Computed values

Compound & Space group & System & Functional & Result \\
\hline
Ga$_2$AlN$_3$ & Cmc2$_1$, no. 36 & temperature: 300, grain: 20 & Boltzmann equation in r2SCAN & orientation-averaged phonon thermal conductivity at 300 K from r²SCAN Boltzmann transport calculations 118.71 W/(m K); smallest eigenvalue of the κ$_L$ tensor at 300 K (r2SCAN-BTE) 111.88 W/(m K); κ$_L$ anisotropy (max/min) at 300 K from the r²SCAN phonon BTE 1.11; r2SCAN BTE mode-averaged phonon linewidth normalized by frequency at 300 K 0.33 %; coherence fraction κ$_C$/(κ$_P$ + κ$_C$) at 300 K from r2SCAN BTE calculations 0.10 %; direction-averaged κ$_L$ (r2SCAN, 300 K, 20 nm grains) 9.89 W/(m K) \\
PtAg$_8$ & I4/mmm, no. 139 & - & the Boltzmann equation for a metal (on r2SCAN's electron-phonon coupling, with PBEsol's spin-orbit correction) & conduction-electron mean free path at 300 K calculated with r2SCAN plus any correction for spin-orbit interaction 39.1 nm; phonon-limited electrical resistivity at 300 K (r2SCAN, including any spin-orbit correction) 3.44 micro-ohm cm; r2SCAN resistivity of a square wire of width 8 nm at 300 K, including any spin-orbit correction 13.1 micro-ohm cm; electron Drude lifetime τ$_D$ at T = 300 K from r2SCAN, with spin–orbit correction if any 34.6 fs; ratio of worst-direction to best-direction resistivity in r2SCAN, after any SOC correction 1.28; phonon-limited resistivity at 300 K along the most conductive direction (r2SCAN, with any spin-orbit correction) 3.19 micro-ohm cm \\